First-principles data

1. GaMo₄Te₈ [F-43m], +1% biaxial strain in the (001) plane: DFT (PBE) crystal density 7.308 g/cc, mean nearest-neighbor separation 2.651 Å, smallest first-neighbour distance of molybdenum 2.647 Å, distance from molybdenum to the furthest atom in its first coordination sphere 3.078 Å, relative change in the (001) interplanar spacing -0.758 %
2. NbAs [P63/mmc]: DFT (PBE) crystal density 7.887 g/cc, mean nearest-neighbor separation 2.639 Å, cell parameter a 3.403 Å, unit-cell parameter c 7.047 Å, smallest separation between any niobium atom and another atom 2.639 Å [experiment: NbAs (tetragonal, I41md): density = 7.93 g/cm³]
3. Ca₃PSb [Pmm2]: DFT (PBEsol) crystal density 2.692 g/cc, mean nearest-neighbor separation 2.901 Å, cell parameter a 4.564 Å, b lattice parameter 5.253 Å, unit-cell parameter c 7.022 Å, ⟨d⟩ from the Sb site to its 6 NNs 3.169 Å
4. Cd₅CuO₆ [P31m]: DFT (PBEsol) crystal density 6.568 g/cc, mean nearest-neighbor separation 2.082 Å, cell parameter a 6.145 Å, unit-cell parameter c 5.579 Å, ⟨d⟩ from the Cu site to its 4 NNs 1.951 Å